DFT results

Si dangling bond back-bonded to two Si and one O near the SiO2/Si(001) interface, 1.3 angstroms inside the silicon from interface 1; TASK (remark: one site in one model; the same calculation in HSE06 failed its lab check); Et − Ev (0/-1), Si: 1.00 eV